Computed values

| formula | symmetry | system | method | result |
|---|---|---|---|---|
| Rh$_{2}$PdZn$_{3}$ | P4/mmm | under biaxial strain of +0.5% in the (100) plane | LDA | average DOS within approximately ±0.2 eV of the Fermi level 0.432 states/eV per atom |
| TiRuPdGa | I-4m2 | in the ZrRuPdGa lattice | LDA | average DOS within approximately ±0.2 eV of the Fermi level 0.369 states/eV per atom; ⟨v$_{F}$⟩ 5.057 10⁵ m/s |